At the r2SCAN+rVV10 level, amorphous Si$_{36.2}$B$_{6.4}$O$_{8.6}$N$_{48.8}$ (remark: a learned potential made the glass) shows a harmonic lattice specific heat C$_{V}$ at 100 K of 0.166 J/(g K), a harmonic lattice specific heat C$_{V}$ at 150 K of 0.318 J/(g K), a harmonic lattice specific heat C$_{V}$ at 200 K of 0.462 J/(g K), a harmonic lattice specific heat C$_{V}$ at 250 K of 0.591 J/(g K), a harmonic lattice specific heat C$_{V}$ at 300 K of 0.702 J/(g K) and a harmonic lattice specific heat C$_{V}$ at 400 K of 0.873 J/(g K).

At the r2SCAN+rVV10 level, amorphous antimony-phosphorus-tellurium (34 at.% Sb, 14 at.% P and 52 at.% Te) (remark: a learned potential made the glass) shows a harmonic lattice specific heat C$_{V}$ at 100 K of 0.175 J/(g K), a harmonic lattice specific heat C$_{V}$ at 150 K of 0.196 J/(g K), a harmonic lattice specific heat C$_{V}$ at 200 K of 0.206 J/(g K), a harmonic lattice specific heat C$_{V}$ at 250 K of 0.211 J/(g K), a harmonic lattice specific heat C$_{V}$ at 300 K of 0.214 J/(g K) and a harmonic lattice specific heat C$_{V}$ at 400 K of 0.218 J/(g K).

According to r2SCAN+rVV10, amorphous Sn53Zn22Si15In10 oxide (remark: a learned potential made the glass) has a harmonic lattice specific heat C$_{V}$ at 500 K of 0.496 J/(g K) and a harmonic lattice specific heat C$_{V}$ at 600 K of 0.514 J/(g K).

At the r2SCAN+rVV10 level, amorphous Ge48Si12Se40 (remark: a learned potential made the glass) shows a harmonic lattice specific heat C$_{V}$ at 500 K of 0.347 J/(g K) and a harmonic lattice specific heat C$_{V}$ at 600 K of 0.350 J/(g K).

At the r2SCAN+rVV10 level, amorphous Si50Ti25Zr25 oxide (remark: a learned potential made the glass) shows a harmonic lattice specific heat C$_{V}$ at 500 K of 0.770 J/(g K) and a harmonic lattice specific heat C$_{V}$ at 600 K of 0.810 J/(g K).

According to r2SCAN+rVV10, amorphous In-Al-Sn-Zn-O (cation ratio In:Al:Sn:Zn = 46:35:11:8) (remark: a learned potential made the glass) has a harmonic lattice specific heat C$_{V}$ at 100 K of 0.180 J/(g K), a harmonic lattice specific heat C$_{V}$ at 150 K of 0.270 J/(g K), a harmonic lattice specific heat C$_{V}$ at 200 K of 0.344 J/(g K), a harmonic lattice specific heat C$_{V}$ at 250 K of 0.400 J/(g K), a harmonic lattice specific heat C$_{V}$ at 300 K of 0.442 J/(g K) and a harmonic lattice specific heat C$_{V}$ at 400 K of 0.496 J/(g K).

According to r2SCAN+rVV10, amorphous SiC$_{0.163}$ (2.431 g/cm3) (remark: a learned potential made the glass) has a harmonic lattice specific heat C$_{V}$ at 500 K of 0.866 J/(g K) and a harmonic lattice specific heat C$_{V}$ at 600 K of 0.894 J/(g K).

At the r2SCAN+rVV10 level, amorphous Si/Al-doped HfO$_{2}$ (17 cation % Si and 7 cation % Al) (remark: a learned potential made the glass) shows a harmonic lattice specific heat C$_{V}$ at 100 K of 0.126 J/(g K), a harmonic lattice specific heat C$_{V}$ at 150 K of 0.189 J/(g K), a harmonic lattice specific heat C$_{V}$ at 200 K of 0.239 J/(g K), a harmonic lattice specific heat C$_{V}$ at 250 K of 0.278 J/(g K), a harmonic lattice specific heat C$_{V}$ at 300 K of 0.307 J/(g K) and a harmonic lattice specific heat C$_{V}$ at 400 K of 0.347 J/(g K).

According to r2SCAN+rVV10, amorphous Zr-Ti-Al-Hf-O (cation ratio Zr:Ti:Al:Hf = 71:14:9:6) (remark: a learned potential made the glass) has a harmonic lattice specific heat C$_{V}$ at 500 K of 0.564 J/(g K) and a harmonic lattice specific heat C$_{V}$ at 600 K of 0.584 J/(g K).

According to r2SCAN+rVV10, amorphous Si58Al42 oxide (remark: a learned potential made the glass) has a harmonic lattice specific heat C$_{V}$ at 100 K of 0.260 J/(g K), a harmonic lattice specific heat C$_{V}$ at 150 K of 0.418 J/(g K), a harmonic lattice specific heat C$_{V}$ at 200 K of 0.552 J/(g K), a harmonic lattice specific heat C$_{V}$ at 250 K of 0.664 J/(g K), a harmonic lattice specific heat C$_{V}$ at 300 K of 0.757 J/(g K) and a harmonic lattice specific heat C$_{V}$ at 400 K of 0.895 J/(g K).

According to r2SCAN+rVV10, amorphous Ta-Ge-Ti-O (cation ratio Ta:Ge:Ti = 52:26:22) (remark: a learned potential made the glass) has a harmonic lattice specific heat C$_{V}$ at 500 K of 0.444 J/(g K) and a harmonic lattice specific heat C$_{V}$ at 600 K of 0.461 J/(g K).

According to r2SCAN+rVV10, amorphous germanium-arsenic-selenium (14 at.% Ge, 20 at.% As and 66 at.% Se) (remark: a learned potential made the glass) has a harmonic lattice specific heat C$_{V}$ at 100 K of 0.220 J/(g K), a harmonic lattice specific heat C$_{V}$ at 150 K of 0.264 J/(g K), a harmonic lattice specific heat C$_{V}$ at 200 K of 0.286 J/(g K), a harmonic lattice specific heat C$_{V}$ at 250 K of 0.298 J/(g K), a harmonic lattice specific heat C$_{V}$ at 300 K of 0.305 J/(g K) and a harmonic lattice specific heat C$_{V}$ at 400 K of 0.313 J/(g K).